Simulation summary

Crystal & Space group & Case & Functional & Remark & Formation energy E$_{f}$ [eV] \\
\hline
Sc5In3N8 & Cmmm & neutral F interstitial, 32-atom cell, from the pure elements & PET-MAD-S 1.6+D3(BJ) (machine-learned potential) & - & 1.15 \\
Sr$_{2}$H$_{3}$B$_{5}$O$_{11}$ & #5 & neutral hydrogen vacancy (1-fold site), 42-atom supercell, elemental reference states & MACE-MPA-0 (machine-learned potential) & - & 2.71 \\
La$_{4}$RhPd & #124 & neutral palladium vacancy, 24-atom supercell, elemental reference states & MACE-MPA-0 (machine-learned potential) & - & 1.82 \\
ordered Cd$_{0.8}$Zn$_{0.2}$S$_{0.6}$Se$_{0.4}$ & #8 & neutral cadmium vacancy (site 2 of 4), 30-atom supercell, elemental reference states & MACE-MPA-0 (machine-learned potential) & - & 2.31 \\
ScRhCoIn & #216 & neutral scandium vacancy, 32-atom supercell, elemental reference states & PET-OMat-S (machine-learned potential) & - & 3.75 \\
Zr$_{2}$Cu$_{2}$P$_{3}$ & #2 & neutral antisite phosphorus on the copper sublattice (4-fold site), 28-atom supercell, elemental reference states & r²SCAN & - & 2.22 \\
WMo2SnS8 & P3m1 & neutral S vacancy (site 1 of 8), 36-atom cell, from the pure elements & rVV10 & doubtful: the cells may differ in a second way, such as a distortion that only some of them made, so their differences needn't come from the stated change & -1.19 \\
Nb4Pt5Ge5 & C2 & neutral Pt vacancy (8-fold site), 28-atom cell, from the pure elements & GGA-PBEsol & - & 3.06 \\